Task: estimate the DFT (PBEsol) result for Ga₄BP₅ [I-4, No. 82].
Answer: elastic constant C13 66.30 GPa, elastic constant C33 161.1 GPa, elastic constant C44 80.44 GPa, Poisson's ratio (Hill average) 0.228, Vickers hardness (empirical estimate) 9.724 GPa and longitudinal speed of sound in a polycrystal 6.683 km/s

Task: estimate the DFT (PBEsol) result for NiBaSi₂ [R3m, No. 160].
Answer: elastic constant C13 45.00 GPa, elastic constant C33 110.9 GPa, elastic constant C44 36.47 GPa, Drude plasma energy (mean over directions) 3.539 eV, Drude plasma energy (in the basal plane) 3.978 eV and Drude plasma energy (along c) 2.434 eV